First-principles data

| Formula | Case | Method | Remark | Result |
|---|---|---|---|---|
| low-density a-InGaZnO₄ (ρ = 4.75 g/cm³) | O atom (neighbours Ga at 1.82 Å (which has 4 O), Zn at 1.97 Å (4 O), Zn at 2.03 Å (4 O); H at 2.29 Å; 2.29 Å from the defect) at an O vacancy holding one H (charge -1; as H on metal; the missing O was bonded to 3 In; nearest metals In at 1.6 Å, In at 1.9 Å, In at 2.1 Å, Zn at 3.0 Å and Zn at 3.3 Å) | HSE06 ΔSCF on r2SCAN geometries | not checked against measurements; a learned potential made the glass; it may ionize in a larger cell; metals trap two of the electrons, and in HSE06 such forms are almost never as stable as charge +1; without the cell's charged background, about 0.2 eV higher per unit of positive charge | core-level O 1s binding-energy shift (relative to its element's mean in the defect-free film) -0.69 eV |
| r-TiO₂ (rutile phase) | (110)-oriented film strained by 25% of its lattice mismatch with IrO₂, P42/mnm phase | DFT (LDA) | not checked against measurements | strain energy relative to the stress-free cell 13.2 meV per formula unit; mean in-plane stress (positive if tensile) 3.7 GPa; strain imposed on the film's plane through the basal lattice constant (positive if tensile) -0.61 %; strain imposed on the film's plane through lattice constant c (positive if tensile) 1.89 % |